Computed values

[B3LYP-D4/C-PCM] the first intermediate in the aqueous cleavage of the B-O bond of B(OH)2-OSi(OH)3 (a cluster model of borosilicate glass) by water, 4 further explicit waters, in pure water, associative path; at this point: adduct: B(central)–O(leaving) bond length = 1.432 angstrom